DFT results

At the vdW-DF-C09 level, a (10-11)-oriented surface of diiron trioxide (Fe2O3) in R-3c (5.8 Å thick) shows a work function of 5.12 eV. In the lab, Fe2O3 (γ, spinel type, Fd-3m) shows a work function of 3.9 eV.

At the DFT-PBEsol level, GaAlPSb in R3m shows a density of states within about 0.4 eV of the Fermi level of 0.053 states/eV per atom.